Formula	Symmetry	System	Method	Remark	Result
baddeleyite-type hafnia	-	Li at the Hf position, net spin 0 μB at charge -1 and 1 μB at charge -2, in a metastable form at charge -2	r2SCAN + one-dimensional multiphonon theory with HSE06 coupling	one charge is never the lowest (negative U); the carrier changes its orbital on the way; one vibration describes it poorly; the host also self-traps holes; from an extrapolated curve; other routes probably dominate; such values missed their lab check badly, and real capture can be far faster	direct NMP hole capture cross section, 300 K, charge state -2 7.2e-22 cm²
alpha-gallium(III) nitride	-	Ga-on-N antisite, net spin 2 μB at charge +2 and 3 μB at charge +1	r2SCAN + one-dimensional multiphonon theory with HSE06 coupling	the carrier changes its orbital on the way; other routes probably dominate; depends on where the coupling is taken; such values missed their lab check badly, and real capture can be far faster	electron capture cross section by direct multiphonon emission at 300 K for the defect in charge state +2 9.8e-19 cm²
IGZO	P2/m	O vacancy adjacent to Hf at the In position, with its cations ordered, on the In site with 6 O neighbours at a mean 2.19 Å and the O site with 1 Ga + 3 In neighbours at a mean 2.15 Å, net spin 0 μB at charge +3 and 1 μB at charge +2	r2SCAN + one-dimensional multiphonon theory with HSE06 coupling	one charge is never the lowest (negative U); the pair isn't bound at some charges; from an extrapolated curve; near or past the s-wave limit, so it only shows fast capture; such values missed their lab check badly, and real capture can be far faster	electron capture cross section by direct multiphonon emission at 300 K for the defect in charge state +3 4.7e-14 cm²
4H-SiC	P63mc	Pd on Si's site, on the hexagonal site of Si, net spin 3 μB at charge -1 and 2 μB at charge -2	HSE06 + one-dimensional multiphonon theory	from an extrapolated curve; such values missed their lab check badly, and real capture can be far faster	electron capture cross section by direct multiphonon emission at 300 K for the defect in charge state -1 9.8e-18 cm²; electron capture cross section by direct multiphonon emission at 150 K for the defect in charge state -1 2.4e-18 cm²; electron capture cross section by direct multiphonon emission at 450 K for the defect in charge state -1 2.1e-17 cm²; direct multiphonon rate coefficient for electron capture at T = 300 K into the defect with initial charge q = -1 1.9e-10 cm³/s; E$_{a}$ of the electron capture cross section around 300 K, defect initially in charge state -1 0.05 eV
β-silicon nitride	P6$_{3}$/m	N self-interstitial, net spin 1 μB at charge +2 and 0 μB at charge +1	HSE06 + one-dimensional multiphonon theory	such values missed their lab check badly, and real capture can be far faster	direct NMP hole capture cross section, 300 K, charge state +1 2.5e-24 cm²; direct NMP hole capture cross section, 450 K, charge state +1 2.5e-22 cm²; C$_{p}$ (300 K, direct multiphonon capture, defect charge q = +1 before capture) 2.9e-17 cm³/s